Relaxed structures from a DFT study of Ge on Y's site in Y2O3 (Ia-3)

They can include metastable forms and reference structures, such as a clean host or a free molecule. Learned potentials proposed many of the starting structures, and made any amorphous part.

A periodic cell (GeO96Y63, net moment 1 μB), relaxed in HSE06:
160
Lattice="0 -10.6089 -10.6089 -10.6089 10.6089 0 10.6089 0 -10.6089" pbc="T T T"
Y 5.303 -5.304 -21.212
O 6.793 -6.69 -20.173
O 9.592 -9.138 -19.851
O 1.384 -1.029 -19.715
Y 7.609 -5.308 -18.565
Y -2.294 0.002 -18.571
Y 5.304 -2.651 -18.219
Y 0.005 2.639 -18.222
O 9.222 -6.368 -17.41
O 3.923 -4.259 -17.399
O 1.381 1.036 -17.393
O 6.347 -6.796 -17.29
O 1.044 -3.809 -17.286
O -1.051 -1.492 -17.294
O 6.787 -3.926 -16.962
O 3.812 -1.381 -16.959
O -1.496 1.374 -16.956
Y 7.949 -7.617 -15.913
Y -0.002 -5.301 -15.91
Y 5.304 -5.305 -15.914
Y 10.607 -5.313 -15.917
Y 2.653 -3 -15.91
Y -2.651 -2.299 -15.907
Y 0 0 -15.906
Y 2.653 2.304 -15.908
O 3.821 -6.704 -14.854
O -1.489 -3.915 -14.868
O 9.123 -3.929 -14.885
O 1.486 -1.382 -14.867
O -3.874 1.377 -14.857
O 4.259 -3.82 -14.53
O -4.269 -1.491 -14.519
O 6.344 -1.483 -14.529
O 1.044 1.487 -14.528
O -1.052 3.8 -14.535
O 6.684 -6.35 -14.42
O 1.38 -4.262 -14.411
O -1.392 -1.037 -14.415
O 3.926 1.046 -14.417
O 3.804 -9.595 -14.212
Y 5.314 -7.923 -13.579
Y -0.002 -2.649 -13.605
Y -2.308 -5.305 -13.263
Y 3.003 -5.301 -13.259
Y -3.016 0.007 -13.25
Y 2.306 0.001 -13.257
Y 7.617 0 -13.264
Y -2.288 5.316 -13.268
Ge 2.586 -10.479 -13.094
Y 0.02 -7.971 -12.982
Y -5.317 -2.659 -12.922
Y 5.307 -2.646 -12.913
Y 0.003 2.653 -12.909
O 1.394 -6.399 -12.104
O 6.686 -4.255 -12.105
O -3.94 -4.242 -12.113
O 3.927 -1.039 -12.093
O -6.786 -0.881 -12.135
O -1.385 1.042 -12.1
O 1.39 4.257 -12.092
O 4.284 -6.768 -11.979
O -1.048 -3.817 -11.991
O 1.047 -1.49 -11.989
O -4.255 1.506 -11.975
O 6.368 1.495 -11.983
O 4.263 3.822 -11.981
O -1.057 6.771 -12.002
O 1.771 -9.349 -11.847
O -1.488 -6.688 -11.663
O 3.817 -3.92 -11.653
O -3.871 -1.374 -11.65
O 6.8 -1.375 -11.651
O -1.48 3.922 -11.652
O 1.494 1.379 -11.649
Y 0.014 10.544 -10.65
Y 2.704 -7.597 -10.614
Y -0.001 -5.321 -10.621
Y 5.322 -5.281 -10.602
Y -2.658 -2.999 -10.611
Y -7.997 -2.307 -10.6
Y 2.652 -2.305 -10.606
Y -5.292 0.038 -10.57
Y 0.002 -0.002 -10.606
Y 5.31 0.001 -10.604
Y -2.637 2.317 -10.602
Y 7.98 2.303 -10.611
Y 2.652 3 -10.599
Y 0.006 5.316 -10.62
Y -2.633 7.608 -10.628
O 1.488 -3.939 -9.584
O -1.496 -1.383 -9.587
O -3.804 3.936 -9.557
O -1.471 9.235 -9.58
O -6.792 1.395 -9.546
O 3.82 1.38 -9.542
O 1.499 6.687 -9.547
O 1.059 -6.828 -9.253
O -4.26 -3.815 -9.231
O -6.343 -1.478 -9.248
O 4.265 -1.492 -9.229
O -1.04 1.489 -9.235
O 1.046 3.819 -9.227
O -4.241 6.807 -9.23
O -1.386 -4.271 -9.133
O 1.381 -1.055 -9.116
O 6.695 1.045 -9.112
O -3.927 1.059 -9.114
O -6.677 4.256 -9.138
O 3.93 4.26 -9.111
O -1.37 6.358 -9.119
Y -0.007 -2.66 -8.306
Y 5.307 2.644 -8.29
Y -5.295 2.669 -8.29
Y 0.003 7.957 -8.298
Y 2.3 -5.316 -7.968
Y -2.988 5.317 -7.953
Y 2.305 5.302 -7.951
Y -7.605 0.004 -7.946
Y -2.3 -0.004 -7.949
Y 2.996 -0.006 -7.944
Y -0.005 2.648 -7.608
Y -5.303 7.953 -7.61
O -3.937 -1.041 -6.799
O 1.385 1.056 -6.826
O -1.376 4.272 -6.788
O -6.673 6.327 -6.826
O -3.933 9.586 -6.769
O 1.035 -3.86 -6.72
O -1.076 -1.497 -6.712
O -6.346 1.497 -6.678
O -4.252 3.824 -6.682
O 4.263 1.476 -6.625
O 3.829 -1.396 -6.352
O -1.515 1.391 -6.377
O -9.118 3.907 -6.362
O 1.494 3.934 -6.347
O -3.811 6.695 -6.347
Y -2.644 -2.302 -5.306
Y -5.3 0.002 -5.3
Y 0.021 -0.004 -5.279
Y 2.597 2.314 -5.292
Y -2.647 2.999 -5.307
Y -5.303 5.305 -5.305
Y -7.98 7.586 -5.324
Y -5.321 10.569 -5.3
O 1.35 -1.52 -4.477
O -3.814 1.384 -4.255
O -6.792 3.923 -4.258
O 0.939 1.623 -4.053
O -1.061 3.838 -3.914
O -6.338 6.793 -3.924
O -1.403 -1.038 -3.813
O -3.929 4.262 -3.813
O -9.218 6.302 -3.824
Y 0.043 -2.616 -3.03
Y -5.299 2.654 -2.995
Y -7.606 5.305 -2.656
O -1.326 1.048 -1.495
O -9.638 8.99 -1.284
O -6.79 6.728 -1.051

A periodic cell (GeO96Y63, charge -1), relaxed in HSE06:
160
Lattice="0 -10.6089 -10.6089 -10.6089 10.6089 0 10.6089 0 -10.6089" pbc="T T T"
O 6.777 -6.705 -20.157
O 9.567 -9.108 -19.842
O 1.382 -1.047 -19.72
Y 7.586 -5.29 -18.557
Y -2.308 0.004 -18.575
Y 5.296 -2.665 -18.21
Y -0.018 2.655 -18.219
O 9.22 -6.365 -17.395
O 3.913 -4.269 -17.39
O 1.381 1.059 -17.415
O 6.322 -6.82 -17.264
O 1.058 -3.803 -17.304
O -1.042 -1.479 -17.309
O -1.49 1.385 -16.968
O 6.758 -3.929 -16.921
O 3.817 -1.379 -16.948
Y 7.949 -7.615 -15.911
Y 0.004 -5.296 -15.921
Y 5.289 -5.317 -15.904
Y 2.647 -3.001 -15.907
Y -2.644 -2.299 -15.922
Y 0.005 0.002 -15.923
Y 2.66 2.304 -15.914
O -1.466 -3.913 -14.954
O 9.121 -3.926 -14.877
O 1.501 -1.362 -14.891
O -3.816 1.368 -14.862
O 3.796 -6.692 -14.844
O 4.25 -3.824 -14.519
O -4.262 -1.503 -14.527
O 6.35 -1.497 -14.54
O -1.385 -1.015 -14.454
O 1.05 1.496 -14.541
O -1.044 3.815 -14.536
O 3.921 -9.571 -14.418
O 6.682 -6.357 -14.412
O 1.384 -4.267 -14.414
O 3.937 1.048 -14.427
Y 5.305 -7.967 -13.606
Y -0.032 -2.647 -13.613
Y 2.31 -0.003 -13.27
Y 7.609 -0.01 -13.26
Y -2.299 5.301 -13.267
Y -2.299 -5.262 -13.227
Y 2.99 -5.295 -13.244
Y -3.002 -0.027 -13.249
Y -0.054 -7.924 -12.885
Y -5.304 -2.665 -12.892
Y 5.31 -2.659 -12.915
Y 0.001 2.648 -12.919
O -3.983 -4.287 -12.084
O 6.693 -4.267 -12.101
O -1.26 -3.592 -12.132
O 3.922 -1.062 -12.104
O -6.695 -1.039 -12.088
O -1.379 1.043 -12.107
O 1.375 4.259 -12.104
O 4.268 -6.801 -11.984
O 1.384 -6.312 -11.976
O 1.064 -1.485 -12.004
O -4.261 1.484 -11.986
O 6.326 1.458 -11.996
O 4.245 3.797 -11.999
O -1.043 6.793 -11.996
O -1.7 -6.843 -11.878
O 3.83 -3.932 -11.652
O 6.791 -1.394 -11.654
O 1.494 1.382 -11.669
O -1.49 3.923 -11.66
O 1.49 -9.214 -11.641
O -3.839 -1.382 -11.633
Y -0.001 -10.605 -10.608
Y 2.695 -7.633 -10.604
Y -2.63 -3.011 -10.574
Y -7.957 -2.303 -10.608
Y 2.643 -2.321 -10.626
Y -5.297 -0.015 -10.601
Y 0.005 -0.012 -10.618
Y 5.297 -0.012 -10.609
Y -2.643 2.298 -10.613
Y 7.938 2.307 -10.633
Y 2.65 2.992 -10.613
Y -5.291 5.301 -10.607
Y 0.003 5.302 -10.613
Y 5.3 5.292 -10.604
Y -2.647 7.607 -10.613
Ge 0.305 -5.437 -10.466
O 1.515 -4.024 -9.588
O -1.481 -1.322 -9.581
O -6.779 1.373 -9.55
O 3.803 1.365 -9.565
O -3.8 3.923 -9.568
O 1.486 6.684 -9.569
O -1.492 9.228 -9.567
O 1.107 -6.789 -9.228
O -4.353 -3.85 -9.213
O -6.357 -1.487 -9.219
O 4.253 -1.51 -9.234
O -1.031 1.504 -9.235
O 1.039 3.817 -9.238
O -4.255 6.795 -9.234
O 1.397 -1.065 -9.144
O -3.913 1.048 -9.118
O 6.664 1.019 -9.112
O 3.907 4.235 -9.113
O -6.655 4.254 -9.107
O -1.378 6.351 -9.126
O -1.548 -4.027 -8.864
Y -0.023 -2.66 -8.29
Y -5.282 2.648 -8.296
Y 5.299 2.641 -8.299
Y 0.003 7.958 -8.307
Y -7.605 -0.005 -7.95
Y -2.29 0.006 -7.962
Y 2.995 -0.014 -7.96
Y -2.994 5.306 -7.957
Y 2.306 5.302 -7.962
Y 2.344 -5.311 -7.926
Y 0.005 2.655 -7.612
Y -5.299 7.958 -7.611
O -3.917 -1.046 -6.802
O 1.379 1.035 -6.794
O -1.373 4.263 -6.815
O -6.671 6.353 -6.787
O -3.926 9.57 -6.797
O 1.069 -3.819 -6.684
O -1.029 -1.467 -6.678
O -6.341 1.489 -6.683
O 4.25 1.475 -6.678
O -4.249 3.82 -6.688
O 1.507 3.919 -6.366
O -3.814 6.692 -6.362
O 3.817 -1.387 -6.349
O -1.484 1.392 -6.35
O -9.121 3.922 -6.349
Y -0.007 -5.302 -5.318
Y -2.649 -2.309 -5.324
Y -5.293 0.001 -5.305
Y -0.006 0.013 -5.294
Y 2.643 2.299 -5.299
Y -2.631 3.021 -5.294
Y -5.286 5.311 -5.295
Y -7.952 7.611 -5.296
Y -5.307 10.602 -5.298
O 1.491 -1.377 -4.255
O -3.798 1.383 -4.263
O -6.787 3.925 -4.271
O -0.994 3.826 -3.967
O 1.037 1.497 -3.911
O -6.351 6.793 -3.92
O -1.385 -1.057 -3.822
O -3.919 4.275 -3.837
O -9.232 6.346 -3.818
Y 0 -2.651 -3.004
Y -5.282 2.662 -3.003
Y -7.609 5.299 -2.654
Y 2.291 0.011 -2.643
O -1.369 0.979 -1.489
O -9.567 9.119 -1.379
O -6.823 6.679 -1.046

A periodic cell (GeO96Y63, charge -1), relaxed in HSE06:
160
Lattice="0 -10.6089 -10.6089 -10.6089 10.6089 0 10.6089 0 -10.6089" pbc="T T T"
Y 5.301 -5.299 -21.213
O 6.786 -6.682 -20.168
O 9.537 -9.119 -19.82
O 1.386 -1.041 -19.697
Y 7.604 -5.301 -18.563
Y -2.299 0.003 -18.572
Y 5.3 -2.642 -18.221
Y -0.006 2.652 -18.224
O 9.22 -6.352 -17.403
O 3.922 -4.255 -17.403
O 1.382 1.051 -17.4
O 6.344 -6.792 -17.291
O 1.04 -3.811 -17.287
O -1.037 -1.486 -17.285
O 6.786 -3.919 -16.959
O 3.809 -1.374 -16.964
O -1.489 1.382 -16.943
Y 7.955 -7.607 -15.912
Y 0.003 -5.315 -15.896
Y 5.301 -5.303 -15.914
Y 10.606 -5.3 -15.909
Y 2.648 -2.998 -15.916
Y -2.64 -2.303 -15.912
Y 0.003 0.005 -15.914
Y 2.65 2.309 -15.914
O 3.819 -6.702 -14.859
O -1.482 -3.911 -14.864
O 9.115 -3.924 -14.879
O 1.493 -1.376 -14.866
O -3.827 1.381 -14.866
O 4.259 -3.815 -14.535
O -4.249 -1.494 -14.53
O 6.333 -1.487 -14.536
O 1.045 1.493 -14.529
O -1.049 3.81 -14.531
O 3.918 -9.624 -14.35
O 6.68 -6.349 -14.424
O 1.387 -4.252 -14.421
O -1.378 -1.036 -14.418
O 3.921 1.047 -14.421
Y 5.313 -7.94 -13.596
Y 0.002 -2.649 -13.608
Y -2.298 -5.309 -13.255
Y 3.003 -5.303 -13.255
Y -3.002 0.003 -13.259
Y 2.304 0.004 -13.259
Y 7.599 0.004 -13.259
Y -2.298 5.316 -13.263
Y 0.033 -7.991 -12.9
Y -5.296 -2.662 -12.922
Y 5.302 -2.65 -12.912
Y 0.002 2.656 -12.91
O -6.69 -0.979 -12.169
O 1.388 -6.311 -12.095
O -3.929 -4.253 -12.093
O 6.673 -4.261 -12.104
O 3.921 -1.04 -12.097
O -1.378 1.043 -12.1
O 1.386 4.259 -12.097
O 4.273 -6.785 -11.986
O -1.049 -3.803 -11.986
O 1.045 -1.485 -11.989
O -4.25 1.501 -11.988
O 6.333 1.494 -11.982
O 4.259 3.822 -11.983
O -1.079 6.76 -12.003
O -3.827 -1.374 -11.652
O 6.786 -1.381 -11.651
O 1.493 1.383 -11.651
O -1.482 3.918 -11.653
O -1.494 -6.678 -11.638
O 3.815 -3.919 -11.649
O 1.375 -9.11 -11.461
Y 2.637 -7.589 -10.593
Y -0.003 -5.301 -10.609
Y -2.654 -2.995 -10.605
Y -7.999 -2.303 -10.618
Y 2.65 -2.302 -10.604
Y -5.296 0.025 -10.594
Y 0.003 0.002 -10.604
Y 5.303 0.001 -10.603
Y -2.64 2.31 -10.606
Y 7.964 2.302 -10.607
Y 2.648 3.005 -10.602
Y -5.301 5.311 -10.603
Y 0.003 5.321 -10.622
Y -2.641 7.611 -10.616
O 1.488 -3.914 -9.566
O -1.489 -1.375 -9.575
O -6.774 1.397 -9.559
O 3.809 1.381 -9.554
O -3.805 3.928 -9.562
O 1.501 6.681 -9.552
O -1.514 9.22 -9.537
O 1.035 -6.762 -9.206
O -4.265 -3.81 -9.227
O -6.34 -1.471 -9.246
O 4.262 -1.495 -9.228
O -1.037 1.493 -9.233
O 1.04 3.818 -9.231
O -4.249 6.795 -9.228
O -1.389 -4.25 -9.114
O 1.382 -1.044 -9.118
O 6.673 1.043 -9.111
O -3.92 1.051 -9.124
O -6.672 4.274 -9.101
O 3.922 4.262 -9.115
O -1.373 6.346 -9.123
Y -0.006 -2.644 -8.294
Y 5.3 2.649 -8.297
Y -5.298 2.664 -8.3
Y 0 7.966 -8.307
Y 2.298 -5.301 -7.954
Y -7.608 0.01 -7.967
Y -2.989 5.308 -7.954
Y 2.3 5.308 -7.954
Y -2.299 0.004 -7.946
Y 3.001 -0.003 -7.942
Y 0 2.65 -7.602
Y -5.298 7.952 -7.609
O -3.936 -1.036 -6.798
O 1.386 1.048 -6.82
O -1.373 4.27 -6.786
O -6.672 6.342 -6.807
O -3.92 9.565 -6.785
O 1.036 -3.839 -6.702
O -1.071 -1.483 -6.697
O -6.347 1.502 -6.681
O 4.269 1.478 -6.663
O -4.249 3.82 -6.681
O 3.835 -1.39 -6.351
O -1.513 1.396 -6.371
O 1.501 3.934 -6.357
O -9.121 3.921 -6.342
O -3.805 6.687 -6.347
Y -2.644 -2.295 -5.302
Y -5.306 0.006 -5.305
Y 0.021 0.023 -5.257
Y 2.61 2.31 -5.291
Y -2.64 3.005 -5.292
Y -5.301 5.305 -5.306
Y -7.971 7.597 -5.315
Y -5.296 10.59 -5.315
O 1.38 -1.488 -4.442
O -3.823 1.388 -4.257
O -6.794 3.926 -4.259
O 0.919 1.686 -4.068
O -1.079 3.856 -3.906
O -6.336 6.792 -3.923
O -1.405 -1.033 -3.807
O -3.936 4.268 -3.804
O -9.221 6.319 -3.813
Y 0.033 -2.61 -3.008
Y -5.307 2.657 -2.997
Ge 2.617 0.003 -2.651
Y -7.606 5.31 -2.654
O -1.406 1.04 -1.493
O -9.69 8.93 -1.232
O -6.79 6.708 -1.05
Y 0.02 -0.015 -0.042

A periodic cell (GeO96Y63, charge -2, net moment 1 μB), relaxed in HSE06:
160
Lattice="0 -10.6089 -10.6089 -10.6089 10.6089 0 10.6089 0 -10.6089" pbc="T T T"
Ge -0.115 -0.201 -20.885
O 6.813 -6.699 -20.187
O 9.604 -9.239 -19.829
O 1.254 -1.018 -19.701
Y 7.607 -5.311 -18.577
Y -2.312 0.007 -18.52
Y 5.293 -2.65 -18.226
Y 0.012 2.636 -18.23
O 9.225 -6.364 -17.426
O 3.947 -4.266 -17.405
O 1.384 1.06 -17.388
O 6.348 -6.8 -17.301
O 1.139 -3.808 -17.289
O -0.996 -1.387 -17.27
O 6.788 -3.932 -16.969
O 3.803 -1.371 -16.971
O -1.489 1.407 -16.944
Y -2.584 -2.37 -15.975
Y 7.949 -7.608 -15.914
Y 5.303 -5.311 -15.917
Y 2.665 -2.994 -15.903
Y 0.004 0.019 -15.89
Y 2.653 2.308 -15.909
O 3.806 -6.69 -14.874
O 9.094 -3.956 -14.907
O 1.505 -1.364 -14.856
O -3.815 1.376 -14.873
O -1.499 -3.91 -14.774
O 6.325 -1.503 -14.559
O 3.927 -9.586 -14.454
O 4.277 -3.818 -14.533
O -4.25 -1.501 -14.531
O 1.061 1.508 -14.517
O -1.048 3.801 -14.542
O 6.675 -6.359 -14.426
O 1.382 -4.232 -14.435
O -1.365 -1.042 -14.418
O 3.919 1.039 -14.429
Y 5.279 -7.973 -13.611
Y 0.006 -2.652 -13.593
Y 2.999 -5.291 -13.262
Y -2.999 -0.016 -13.272
Y 2.312 0.004 -13.254
Y 7.615 0.022 -13.285
Y -2.305 5.298 -13.275
Y -2.285 -5.318 -13.234
Y 0.047 -7.973 -12.932
Y -5.293 -2.645 -12.909
Y 5.312 -2.648 -12.915
Y 0 2.652 -12.911
O 1.396 -6.256 -12.074
O -3.914 -4.258 -12.087
O 6.693 -4.255 -12.102
O -6.625 -1.029 -12.091
O 3.932 -1.043 -12.1
O -1.377 1.041 -12.104
O 1.39 4.248 -12.114
O 4.294 -6.762 -11.995
O -1.031 -3.789 -11.956
O 1.057 -1.482 -11.98
O -4.259 1.493 -11.992
O 6.287 1.483 -11.977
O 4.257 3.821 -11.991
O -1.054 6.782 -12.032
O 1.721 -9.076 -11.885
O 3.828 -3.909 -11.651
O 6.81 -1.377 -11.659
O -1.485 3.917 -11.674
O -1.466 -6.642 -11.597
O -3.798 -1.376 -11.64
O 1.492 1.381 -11.647
Y 8.009 2.269 -10.669
Y 2.664 -7.603 -10.645
Y 0.012 -5.296 -10.604
Y -2.648 -2.998 -10.604
Y -7.981 -2.33 -10.617
Y 2.659 -2.302 -10.605
Y -5.317 0.01 -10.607
Y -0.002 0.003 -10.609
Y 5.32 -0.008 -10.606
Y -2.657 2.317 -10.607
Y 2.661 2.999 -10.61
Y -5.282 5.31 -10.589
Y 0.015 5.312 -10.638
Y -2.642 7.596 -10.636
O -1.485 -1.374 -9.57
O 3.823 1.375 -9.57
O -3.798 3.937 -9.558
O 1.506 -3.912 -9.549
O -6.787 1.397 -9.546
O 1.473 6.673 -9.537
O -1.495 9.202 -9.483
O 1.043 -6.804 -9.227
O -4.266 -3.815 -9.229
O -6.377 -1.468 -9.213
O 4.255 -1.495 -9.227
O -1.045 1.487 -9.24
O 1.055 3.806 -9.245
O -1.392 6.289 -9.237
O -4.241 6.82 -9.218
O -1.383 -4.243 -9.097
O 1.382 -1.038 -9.12
O 6.704 1.036 -9.126
O -3.919 1.059 -9.116
O 3.94 4.25 -9.121
O -6.663 4.284 -9.107
Y 0 -2.647 -8.304
Y 5.325 2.639 -8.322
Y -5.284 2.68 -8.297
Y -0.102 7.84 -8.195
Y 2.302 -5.312 -7.963
Y -7.632 0.018 -7.968
Y -2.309 0.002 -7.962
Y 3.009 -0.001 -7.956
Y 2.32 5.295 -7.954
Y -2.941 5.386 -7.879
Y 0.002 2.646 -7.616
Y -5.315 7.946 -7.594
O -3.935 -1.047 -6.811
O 1.382 1.038 -6.822
O -1.389 4.18 -6.806
O -6.713 6.335 -6.789
O -3.918 9.547 -6.794
O 1.029 -3.827 -6.696
O -1.066 -1.503 -6.704
O -6.358 1.497 -6.69
O 4.272 1.481 -6.698
O -4.254 3.826 -6.66
O 3.817 -1.39 -6.354
O -1.507 1.361 -6.359
O -9.124 3.914 -6.358
O 1.481 3.928 -6.369
O -3.927 6.691 -6.289
Y -0.073 5.375 -5.367
Y -0.01 -5.315 -5.323
Y -2.661 -2.311 -5.315
Y -5.314 0 -5.318
Y -0.008 -0.007 -5.313
Y 2.637 2.295 -5.312
Y -2.638 2.991 -5.282
Y -5.321 5.295 -5.288
Y -7.971 7.598 -5.312
Y -5.299 10.584 -5.295
O 1.458 -1.395 -4.353
O -3.848 1.378 -4.283
O -6.814 3.92 -4.242
O 1.022 1.476 -3.992
O -1.037 3.857 -3.936
O -9.235 6.31 -3.85
O -6.368 6.799 -3.908
O -1.398 -1.064 -3.835
O -3.928 4.253 -3.788
Y 0.016 -2.662 -3.029
Y -5.311 2.646 -2.996
Y 2.299 -0.034 -2.632
Y -7.613 5.322 -2.645
O -1.544 1.297 -1.742
O -9.326 8.858 -1.55
O -6.774 6.675 -1.02
Y -5.288 5.293 -0.008

A periodic cell (GeO96Y63, charge -2, net moment 1 μB), relaxed in HSE06:
160
Lattice="0 -10.6089 -10.6089 -10.6089 10.6089 0 10.6089 0 -10.6089" pbc="T T T"
O 6.78 -6.683 -20.17
O 9.476 -9.121 -19.794
O 1.375 -1.054 -19.694
Y 7.605 -5.304 -18.568
Y -2.31 0.001 -18.564
Y 5.295 -2.64 -18.234
Y -0.005 2.65 -18.247
O 9.221 -6.355 -17.41
O 3.921 -4.259 -17.41
O 1.378 1.049 -17.405
O 6.343 -6.797 -17.297
O 1.038 -3.82 -17.289
O -1.029 -1.491 -17.282
O 6.783 -3.923 -16.967
O 3.805 -1.379 -16.969
O -1.487 1.377 -16.934
Y 7.956 -7.609 -15.91
Y 0.011 -5.331 -15.889
Y 5.302 -5.313 -15.915
Y 2.65 -3.004 -15.922
Y -2.631 -2.315 -15.917
Y 0.003 0.005 -15.92
Y 2.645 2.306 -15.921
O 3.815 -6.707 -14.863
O -1.476 -3.919 -14.867
O 9.111 -3.925 -14.887
O 1.499 -1.379 -14.871
O -3.799 1.374 -14.871
O 3.998 -9.631 -14.48
O 4.261 -3.816 -14.543
O -4.23 -1.503 -14.544
O 6.32 -1.493 -14.545
O 1.045 1.49 -14.532
O -1.045 3.811 -14.534
O 6.679 -6.35 -14.428
O 1.39 -4.251 -14.429
O -1.365 -1.046 -14.422
O 3.916 1.043 -14.424
Y 5.297 -7.963 -13.577
Y 0.007 -2.656 -13.611
Y -2.297 -5.313 -13.254
Y 3.014 -5.304 -13.257
Y -2.984 0 -13.265
Y 2.302 0.002 -13.263
Y 7.576 -0.001 -13.265
Y -2.299 5.317 -13.269
Y 0.016 -8.005 -12.873
Y -5.283 -2.67 -12.937
Y 5.299 -2.652 -12.914
Ge -7.639 0.419 -12.941
Y 0.004 2.656 -12.915
O -6.627 -1.06 -12.164
O 1.4 -6.307 -12.115
O -3.924 -4.262 -12.09
O 6.675 -4.255 -12.109
O 3.917 -1.038 -12.103
O -1.357 1.04 -12.104
O 1.388 4.255 -12.1
O 4.314 -6.719 -11.999
O -1.044 -3.806 -11.991
O 1.045 -1.487 -11.993
O -4.193 1.509 -11.996
O 6.309 1.492 -11.983
O 4.258 3.818 -11.986
O -1.083 6.755 -12.006
O 3.816 -3.903 -11.651
O -3.806 -1.372 -11.662
O 6.778 -1.386 -11.652
O 1.497 1.382 -11.656
O -1.477 3.918 -11.659
O -1.506 -6.678 -11.637
O 1.112 -8.966 -11.215
Y 2.667 -7.635 -10.639
Y 0.012 -5.318 -10.609
Y 5.307 -5.292 -10.602
Y -2.651 -2.994 -10.611
Y -8.004 -2.3 -10.643
Y 2.646 -2.302 -10.607
Y 0.005 -0.001 -10.606
Y 5.294 -0.002 -10.605
Y 10.576 -0.037 -10.643
Y -5.321 0.059 -10.634
Y -2.631 2.312 -10.605
Y 7.951 2.297 -10.607
Y 2.646 3.004 -10.607
Y 0.005 5.325 -10.631
Y -2.643 7.604 -10.62
O 1.488 -3.91 -9.574
O -1.485 -1.376 -9.58
O 3.797 1.377 -9.564
O -3.798 3.931 -9.561
O 1.503 6.677 -9.557
O -6.776 1.396 -9.515
O -1.541 9.204 -9.514
O -6.348 -1.465 -9.254
O 1.04 -6.74 -9.196
O -4.265 -3.811 -9.232
O 4.259 -1.502 -9.233
O -1.029 1.488 -9.234
O 1.037 3.814 -9.235
O -4.239 6.796 -9.226
O -1.388 -4.253 -9.118
O 1.38 -1.046 -9.119
O 6.652 1.035 -9.11
O -3.919 1.059 -9.131
O -6.668 4.265 -9.114
O 3.917 4.26 -9.121
O -1.369 6.336 -9.127
Y -0.007 -2.648 -8.292
Y 5.293 2.647 -8.305
Y -5.298 2.661 -8.298
Y 0 7.959 -8.307
Y 2.299 -5.311 -7.967
Y -7.617 0.004 -7.974
Y -2.304 0.003 -7.952
Y -2.985 5.303 -7.955
Y 2.297 5.304 -7.959
Y 2.999 -0.009 -7.943
Y 0.002 2.644 -7.6
Y -5.299 7.941 -7.614
O -3.944 -1.036 -6.805
O 1.385 1.044 -6.821
O -1.369 4.268 -6.785
O -6.667 6.334 -6.814
O -3.909 9.536 -6.803
O 1.038 -3.853 -6.714
O -1.088 -1.484 -6.708
O -6.348 1.501 -6.673
O 4.272 1.47 -6.695
O -4.246 3.817 -6.681
O 3.843 -1.397 -6.365
O -1.523 1.399 -6.38
O 1.505 3.927 -6.363
O -9.121 3.916 -6.342
O -3.802 6.676 -6.346
Y 0.001 -5.299 -5.306
Y -2.645 -2.296 -5.307
Y -5.314 0.002 -5.313
Y 2.615 2.289 -5.289
Y -2.643 3.003 -5.292
Y -5.306 5.302 -5.311
Y -7.979 7.607 -5.315
Y -5.272 10.586 -5.342
Y 0.022 0.027 -5.237
O 1.288 -1.548 -4.529
O -3.834 1.388 -4.264
O -6.797 3.919 -4.264
O 0.917 1.707 -4.059
O -1.092 3.855 -3.905
O -6.333 6.782 -3.929
O -1.427 -1.028 -3.807
O -3.941 4.267 -3.803
O -9.218 6.308 -3.812
Y 0.045 -2.588 -3.018
Y -5.314 2.655 -3.002
Y -7.605 5.309 -2.66
O -1.456 1.024 -1.501
O -9.715 8.927 -1.218
O -6.792 6.692 -1.053
Y -5.311 5.311 0
